Relaxed structures from a DFT study of Pt(CH3)2(CO)2 adsorbed on Pt(111)

They can include metastable forms and reference structures, such as a clean host or a free molecule. Learned potentials proposed many of the starting structures, and made any amorphous part.

A slab (C4H6O2Pt77), relaxed in rev-vdW-DF2 with the first 38 atoms held:
89
Lattice="12.1874 0 0 -6.0937 10.5546 0 0 0 25" pbc="T T F"
Pt 0 0 6
Pt 4.811 0.555 6
Pt 9.622 1.111 6
Pt 2.245 1.667 6
Pt 7.056 2.222 6
Pt -0.321 2.777 6
Pt 4.49 3.333 6
Pt 9.301 3.889 6
Pt 1.924 4.444 6
Pt 6.735 5 6
Pt -0.641 5.555 6
Pt 4.169 6.111 6
Pt -3.207 6.666 6
Pt 1.604 7.222 6
Pt 6.414 7.777 6
Pt -0.962 8.333 6
Pt 3.849 8.888 6
Pt -3.528 9.444 6
Pt 1.283 9.999 6
Pt 3.207 0.37 8.283
Pt 8.018 0.926 8.283
Pt 0.641 1.481 8.283
Pt 5.452 2.037 8.283
Pt 10.263 2.592 8.283
Pt 2.886 3.148 8.283
Pt 7.697 3.703 8.283
Pt 0.321 4.259 8.283
Pt 5.132 4.814 8.283
Pt -2.245 5.37 8.283
Pt 2.566 5.925 8.283
Pt 7.377 6.481 8.283
Pt 0 7.036 8.283
Pt 4.811 7.592 8.283
Pt -2.566 8.147 8.283
Pt 2.245 8.703 8.283
Pt -5.132 9.258 8.283
Pt -0.321 9.814 8.283
Pt 4.49 10.369 8.283
Pt 11.235 1.296 10.536
Pt 8.663 2.398 10.527
Pt 6.092 3.509 10.531
Pt -1.269 4.069 10.525
Pt 3.527 4.622 10.529
Pt 8.34 5.177 10.529
Pt 0.96 5.736 10.528
Pt 5.771 6.287 10.533
Pt -1.604 6.851 10.533
Pt 3.206 7.407 10.535
Pt -4.162 7.964 10.53
Pt 0.642 8.522 10.533
Pt 5.461 9.071 10.529
Pt 2.889 10.188 10.527
Pt 1.623 0.203 10.586
Pt 6.379 0.741 10.597
Pt 3.844 1.831 10.626
Pt 1.315 2.933 10.601
Pt -1.914 9.652 10.587
Pt 9.633 1.115 12.839
Pt 7.128 2.271 12.82
Pt -0.382 2.814 12.834
Pt 4.519 3.401 12.808
Pt 9.314 3.904 12.83
Pt 1.923 4.536 12.822
Pt 6.753 5.007 12.834
Pt -0.634 5.552 12.841
Pt 4.173 6.131 12.834
Pt -3.2 6.617 12.837
Pt 1.61 7.241 12.837
Pt 6.381 7.748 12.833
Pt -0.937 8.287 12.812
Pt 3.859 8.883 12.832
Pt -3.579 9.299 12.787
Pt 1.365 9.976 12.83
Pt 6.06 10.539 12.812
Pt 4.942 0.564 13.024
Pt 2.167 1.768 13.028
C 5.088 0.758 14.936
C 2.215 2.003 14.94
Pt -3.048 10.539 15.044
H -1.235 8.732 15.738
H 0.497 0.092 15.776
O 5.711 1.089 15.866
O 2.031 2.686 15.87
H -2.88 8.121 16.144
H -4.933 9.009 16.129
C -2.214 8.991 16.163
C -4.74 10.087 16.174
H -2.095 9.364 17.19
H -4.531 10.398 17.207

A slab (C4H6O2Pt77), relaxed in rev-vdW-DF2 with the first 38 atoms held:
89
Lattice="12.1874 0 0 -6.0937 10.5546 0 0 0 25" pbc="T T F"
Pt 0 0 6
Pt 4.811 0.555 6
Pt 9.622 1.111 6
Pt 2.245 1.667 6
Pt 7.056 2.222 6
Pt -0.321 2.777 6
Pt 4.49 3.333 6
Pt 9.301 3.889 6
Pt 1.924 4.444 6
Pt 6.735 5 6
Pt -0.641 5.555 6
Pt 4.169 6.111 6
Pt -3.207 6.666 6
Pt 1.604 7.222 6
Pt 6.414 7.777 6
Pt -0.962 8.333 6
Pt 3.849 8.888 6
Pt -3.528 9.444 6
Pt 1.283 9.999 6
Pt 3.207 0.37 8.283
Pt 8.018 0.926 8.283
Pt 0.641 1.481 8.283
Pt 5.452 2.037 8.283
Pt 10.263 2.592 8.283
Pt 2.886 3.148 8.283
Pt 7.697 3.703 8.283
Pt 0.321 4.259 8.283
Pt 5.132 4.814 8.283
Pt -2.245 5.37 8.283
Pt 2.566 5.925 8.283
Pt 7.377 6.481 8.283
Pt 0 7.036 8.283
Pt 4.811 7.592 8.283
Pt -2.566 8.147 8.283
Pt 2.245 8.703 8.283
Pt -5.132 9.258 8.283
Pt -0.321 9.814 8.283
Pt 4.49 10.369 8.283
Pt 1.615 0.189 10.532
Pt 6.411 0.737 10.541
Pt 11.214 1.294 10.534
Pt 8.637 2.413 10.538
Pt 1.273 2.949 10.515
Pt -1.287 4.077 10.533
Pt 8.337 5.185 10.535
Pt 5.789 6.304 10.512
Pt -1.599 6.859 10.536
Pt -4.157 7.974 10.536
Pt 5.449 9.072 10.534
Pt -1.906 9.639 10.541
Pt 2.876 10.19 10.54
Pt 3.859 1.887 10.593
Pt 6.053 3.526 10.595
Pt 3.526 4.633 10.578
Pt 0.966 5.761 10.558
Pt 3.185 7.413 10.56
Pt 0.664 8.492 10.613
Pt 0 0.018 12.824
Pt 4.815 0.571 12.841
Pt 9.615 1.128 12.836
Pt 2.224 1.657 12.831
Pt 7.048 2.247 12.84
Pt -0.359 2.779 12.826
Pt 9.282 3.899 12.832
Pt 1.818 4.397 12.778
Pt 6.768 5.038 12.827
Pt -0.682 5.568 12.826
Pt 4.259 6.214 12.777
Pt -3.191 6.696 12.833
Pt 6.451 7.812 12.828
Pt -0.968 8.349 12.847
Pt 3.858 8.945 12.826
Pt -3.526 9.472 12.837
Pt 1.276 10.032 12.846
Pt 4.462 3.389 13.091
Pt 1.622 7.215 13.091
Pt 3.038 5.305 14.983
C 4.284 3.614 15.077
C 1.795 6.997 15.076
O 4.729 3.007 15.977
H 1.065 3.951 16.037
O 1.352 7.606 15.977
H 5.015 6.638 16.053
C 1.887 4.473 16.545
C 4.181 6.127 16.555
H 2.507 3.774 17.116
H 3.564 6.835 17.118
H 1.509 5.277 17.184
H 4.544 5.321 17.2
